First-principles data

Pt6AuSb (Fm-3m); rev-vdW-DF2; magnetic moment 0.0 μB per atom
MgZr3Zn4 (I4/mmm); DFT (r2SCAN); magnetic moment 0.0 μB per atom